Simulation summary

[N12] PdSn (P6_3/mmc), (10-10) surface plane, 14.1 Å film: WF = 3.85 eV
[PBEsol] Sc5Co4Pd (P4/mmm), (101) surface, 9.1 Å film: WF = 3.65 eV
[r2SCAN] MoPtPd, slab model of the (110) surface, about 11 Å thick (on the ordered crystal's own axes), with Ni for the outermost Pd: WF = 5.11 eV
[r²SCAN+SOC] BaPt3As (Cmcm), (100) surface plane, 12.7 Å film: WF = 3.64 eV